We ran rev-vdW-DF2 on GeH$_{4}$ on bare NiSi(010), Miller indices referred to the Pnma cell with b as the short axis (molecular adsorption, coverage 0.89 nm⁻²) (remark: partly dissociated, with a bond stretched by over 18%; the thin slab distorts; the surface is metastable, as it has a lower form; at best metastable, as a reacted form is lower in r2SCAN+rVV10) and found that its closest bonding distance of adsorbate Ge to surface Ni is 2.38 Å.